DFT results

Si(OEt)4 adsorbed on chlorinated monoclinic HfO2(-111), with 2.3 terminal Cl and 6.9 bridging Cl per nm², coverage 0.76 per nm², intact by r2SCAN+rVV10 => shortest nonbonded distance from adsorbate O to surface Cl 3.10 Å